We ran DFT-PBEsol on the (100) surface of Be3ZnO4 (I-42m) (10.0 Å film) and found that its calculated direct gap E_g,dir is 0.572 eV.
We ran hybrid DFT (HSE06) on the (001) surface of MgZnSi2O6 (C2/c) (9.9 Å film) and found that its calculated electronic band gap is 4.2 eV.